Calculated properties

scandium indium aluminum oxide ScIn$_{2}$AlO$_{6}$ (space group Cm), -1% uniaxial deformation along [100]
functional: GGA-PBE
longest In bond length in the first coordination shell: 2.309 Å
mean strain normal to the load axis: 0.279 %

intermetallic MnInAl (space group Fmmm), biaxial ε$_{∥}$ = -0.8%, (010) plane
functional: GGA-PBEsol
longest In bond length in the first coordination shell: 3.162 Å
lattice strain Δd/d$_{0}$ of the (010) planes: 0.242 %